crystal	functional	remark	ΔZPVE at the translocation transition state (free gas as reference) [eV]
single NO molecule on suspended graphene with one H-terminated nanopore (one six-atom ring missing, one H on each of 6 rim atoms)	r2SCAN+rVV10	-	0.032
one HF molecule on free-standing monolayer h-BN with a 13-atom hole (the three rings about one B) whose 9 rim atoms each carry one H	r2SCAN+rVV10	-	0.042
one N2 molecule on defect-free suspended single-layer InSe	r2SCAN+rVV10	bonds of the sheet break open	0.036
single H2 molecule on a pristine free-standing 1H-MoS2 monolayer	r2SCAN+rVV10	the gas bonds to the opening on its way, and may stay there; the molecule splits and forms again on the way	0.039